Q: What does r²SCAN+rVV10 give for a single W adatom on Cu(111) with Ir in a quarter of its top layer (remark: the added element's arrangement is assumed)?
A: The closest Cu separation at the diffusion saddle point (lowest-barrier hop) is 2.28 Å, the transition-state height above the clean surface's topmost atom, for the lowest-barrier hop is 1.46 Å, the Bader charge at the saddle point for the most favorable hop is 0.63 e and the size of the adatom's Hirshfeld spin moment at the activated state of the easiest hop is 1.72 Bohr magnetons.